Calculated properties

Calculations on Rh(cod)Cp adsorbed on Rh(211) (cod: 1,5-cyclooctadiene) with detailed balance with unit sticking on r²SCAN+rVV10//rev-vdW-DF2 (remark: the same calculation in rev-vdW-DF2 missed its lab check on binding energies; the slab's lower magnetic state isn't used) yield a log10 of the rate constant for desorption in s⁻¹ at 200 °C of -21.9, a log10 of the rate constant for desorption in s⁻¹ at 300 °C of -14.8 and a log10 of the rate constant for desorption in s⁻¹ at 400 °C of -9.8. With detailed balance with unit sticking on r²SCAN+rVV10//rev-vdW-DF2, we obtain for AlH(N(CH3)2)2(ads) on CoAl(110) with Al/Co surface termination (remark: the same calculation in rev-vdW-DF2 missed its lab check on binding energies; some starts fell apart, so it may be short-lived; the slab's lower magnetic state isn't used) a log10 of the rate constant for desorption in s⁻¹ at 200 °C of -18.4, a log10 of the rate constant for desorption in s⁻¹ at 300 °C of -11.9 and a log10 of the rate constant for desorption in s⁻¹ at 400 °C of -7.3.